Computed values

## anatase TiO2 in I41/amd, (100) surface, 5.7 Å film
PBEsol results
mean distance to the closest neighbouring atom: 1.856 Å
extent of the slab's atomic coordinates along the surface normal: 4.394 Å
separation of the closest pair of atoms: 1.788 Å

## xenotime YPO4 in I41/amd, (110) surface, 4.9 Å film
LDA results
ionisation energy: 7.65 eV

## PdBiSb in P-1, (001) face, 19.0 Å thick film
WC results
DOS within ~0.2 eV of EF: 0.514 states/eV per atom

## BiSb3Se3Te3 in Cm, Br-on-Se substitution (Br_Se) (next to 6 Sb), 1/9 substitution
revPBE+D3(BJ) results
remark: doubtful
total spin moment per cell: 0.001 μB
highest spin magnetic moment among all atomic sites: 0.002 μB

## TaW2Mo2C5 in P3m1, neutral W vacancy (site 1 of 2), 40-atom cell
PBEsol results
DOS within ~0.4 eV of EF: 0.312 states/eV per atom

## H4PF in P63mc, neutral H vacancy (next to 1 F), 36-atom cell
HSE06@PBE results
computed largest Eg near the Fermi energy: 3.105 eV
computed gap between the highest occupied and lowest unoccupied levels: 2.546 eV
total spin moment per cell: 1 μB
highest spin magnetic moment among all atomic sites: 0.341 μB

## CoPd in R-3m, (10-10) surface, 6.2 Å film
r2SCAN+rVV10 results
remark: doubtful: it includes the strain energy of another functional's geometry
surface energy per unit area: 1.97 J m⁻²

## InGa2P3 in P6_3mc, neutral P vacancy (V_P) (next to 1 Ga and 3 In), 36-atom simulation cell
r2SCAN results
average outward movement of the atoms coordinating the defect site: -0.266 Å
largest atomic shift in the host crystal: 0.336 Å

## PbCdSSe in R3m, (11-20) face, 8.3 Å thick film
HSE06 results
computed minimum direct band gap: 2.590 eV

## HfSeS in P3m1, Al-on-Hf substitution (Al_Hf) (site 1 of 2), 1/8 substitution
r2SCAN+D3(BJ) results
remark: doubtful
total spin moment per cell: 0.210 μB
highest spin magnetic moment among all atomic sites: 0.013 μB

## ZnHgTe2 in R3m, (11-20) face, 4.5 Å thick film
PET-OMAD-S+D3(BJ) (machine-learned potential) results
surface energy per unit area: 0.41 J m⁻²

## WMo2 in I4/mmm, (001) face, 18.8 Å thick film
PBEsol results
workfunction: 3.99 eV